Compound & Space group & Case & Method & Remark & Result \\
\hline
Pb2Hg3Te5 & I-4m2 & - & HSE06 & - & theoretical energy band gap 0.78 eV \\
triclinic C4H5N3O2 & P1, No. 1 & uniaxial strain ε = +3% along [100] & rVV10 & - & theoretical energy band gap 1.98 eV \\
Pd2AuMg & P42/mmc & +1.5% uniaxial strain along [110] & PBEsol & - & density of states within about 0.4 eV of the Fermi energy 0.307 states/eV per atom; E_strained − E_unstrained 1.322 meV atom⁻¹; uniaxial stress σ (positive in tension) 2.119 GPa \\
cubic Rh7Si & Fm-3m, No. 225 & - & N12 & - & density of states within about 0.2 eV of the Fermi energy 0.992 states/eV per atom; isotropic shear modulus μ (Hill approximation) 135.8 GPa; aggregate Young's modulus Y (VRH) 348.4 GPa; elastic stiffness coefficient c11 393.7 GPa; elastic stiffness coefficient c12 205.3 GPa; elastic stiffness coefficient c44 173.4 GPa \\
PtTi4Al5 & P4/m & +2.4% uniaxial strain along [001] & r2SCAN & - & lattice parameter a 7.135 Å; cell length c 3.105 Å; ρ 5.477 g/cm³; avg. NN distance rNN 2.679 Å; shortest Pt–neighbor distance in the first coordination shell 2.589 Å; maximum first-shell Pt–neighbour separation r_max 2.589 Å \\
monoclinic ordered Co3Al2.5Ga1.5 & Pm, No. 6 & ordered, space group Pm, 50% unlike pairs & r2SCAN+rVV10 & doubtful: it includes the strain energy of another functional's geometry & relative energy taking the Pm atomic ordering with 75% unlike-species pairs as zero 0.966 meV atom⁻¹ \\
W2PdPtNi2 & P4mm & - & vdW-DF-cx & doubtful: it includes the strain energy of another functional's geometry & formation energy -0.04 eV/atom \\
Mg2PbCl6 & P-31m & +3% biaxial strain in the (0001) plane & r2SCAN & - & E_strained − E_unstrained 8.289 meV atom⁻¹; average in-plane stress (tensile positive) 1.824 GPa \\